Calculations on ZrTiSe2S2 (space group P2/m, No. 10) with HSE06+D3 yield a calculated band gap Eg of 0.73 eV.
With r2SCAN, we obtain for Ti2InAl intermetallic (space group P4/mmm, No. 123) (+0.8% biaxial strain in the (100) plane) a calculated band gap Eg of 0.00 eV.
Calculations on indium gallium thallium selenide (InGa3Tl4Se8) (space group P3m1, No. 156) (-0.5% biaxial strain in the (0001) plane) with r2SCAN+D3(BJ) yield a calculated band gap Eg of 0.21 eV.
Calculations on YHCl2 (space group P63/mmc, No. 194) (+1% uniaxial strain along [1-100]) with HSE06+D3(BJ) yield a calculated band gap Eg of 5.30 eV.